According to evGW0@r²SCAN, AgZnGaS3 in Cm, monoclinic has a theoretical Eg^dir of 2.185 eV.

According to DFT (PBEsol), Mg3Ca in Fm-3m, cubic has a DOS near EF (about ±0.2 eV) of 0.595 states/eV per atom, a mean Fermi speed of 6.292 10⁵ m/s, an isotropically averaged Drude plasma energy of 5.014 eV and a direction-averaged ρλ of 14.15 10⁻¹⁶ Ω m².

According to PET-OMat-S (machine-learned potential), Pb2SnSTe2 in P-3m1, trigonal has a single-crystal elastic constant C44 of 35.63 GPa, a Poisson's ratio νH in the Hill approximation of 0.285, a longitudinal acoustic velocity (polycrystalline average) of 3.118 km/s, a speed of sound (shear waves, polycrystal) of 1.709 km/s and a Debye temperature from elastic constants of 179.3 K.

At the r²SCAN+D3(BJ) level, BaAlGaB2O7 in R3 shows a theoretical bandgap of 4.97 eV.